First-principles data

| formula | space group | theory | result |
|---|---|---|---|
| LaYC | P3m1 | r2SCAN+rVV10 | nearest neighbours (Y–C) 2.46 Å; nearest neighbours (La–C) 2.59 Å |
| Y8PtP3Se4 | R-3m | r²SCAN | nearest neighbours (Y–P) 2.79 Å; nearest neighbours (Y–Pt) 2.81 Å; nearest neighbours (Y–Se) 2.94 Å |
| Mn5Co6Si | Immm | r²SCAN | nearest neighbours (Co–Si) 2.42 Å; nearest neighbours (Mn–Co) 2.43 Å |
| ScMgNiRh | F-43m | r²SCAN | nearest neighbours (Mg–Ni) 2.70 Å; nearest neighbours (Sc–Ni) 2.70 Å; nearest neighbours (Sc–Rh) 2.70 Å |
| CuHfSnS4 | Imma | r²SCAN | nearest neighbours (Cu–S) 2.31 Å; nearest neighbours (Hf–S) 2.53 Å; nearest neighbours (Sn–S) 2.66 Å |
| SrPd4SnAs2 | P4/mmm | r²SCAN | nearest neighbours (Pd–As) 2.53 Å; nearest neighbours (Pd–Sn) 2.68 Å; nearest neighbours (Sr–Pd) 3.34 Å |
| ZrBi | P4/nmm | r2SCAN+rVV10 | nearest neighbours (Zr–Bi) 3.01 Å |
| BaPdF6 | R-3 | r²SCAN | nearest neighbours (Pd–F) 1.91 Å; nearest neighbours (Ba–F) 2.68 Å |
| Li3GdP2 | P-3m1 | r²SCAN | nearest neighbours (Li–P) 2.48 Å; nearest neighbours (Li–Li) 2.57 Å; nearest neighbours (Gd–P) 2.92 Å |
| C4H4N6O4 | P21/c | r2SCAN+rVV10 | nearest neighbours (H–N) 1.01 Å; nearest neighbours (O–N) 1.23 Å; nearest neighbours (C–N) 1.31 Å |
| Y6Rh5Au | Cmmm | r²SCAN | nearest neighbours (Y–Rh) 2.94 Å; nearest neighbours (Y–Au) 3.01 Å |
| Pb2Bi2O7 | Cm | r²SCAN | nearest neighbours (Pb–O) 2.13 Å; nearest neighbours (Bi–O) 2.18 Å |
| FeIr | Cm | r²SCAN | nearest neighbours (Fe–Ir) 2.55 Å |
| HoSnGe | Cmcm | r²SCAN | nearest neighbours (Ge–Ge) 2.62 Å; nearest neighbours (Sn–Sn) 2.92 Å; nearest neighbours (Ho–Ge) 3.01 Å |
| Sr2MnF6 | P42/mnm | r2SCAN+U | nearest neighbours (Mn–F) 2.13 Å; nearest neighbours (Sr–F) 2.39 Å |
| Sc6VO12 | R-3 | r²SCAN | nearest neighbours (V–O) 1.88 Å; nearest neighbours (Sc–O) 2.03 Å |